First-principles data

Compound  Space group  Theory  Remark  Energy of mixing from Ba2SeTe and Ba2STe in the Pmmn structure [meV/atom]
Ba4SeSTe2  Pmm2, no. 25  PBEsol+D3(BJ)  doubtful: it includes the strain energy of another functional's geometry  2.690